Ni3PtSi4 in Pm
functional: WC
average DOS within approximately ±0.2 eV of the Fermi level: 0.280 states/eV per atom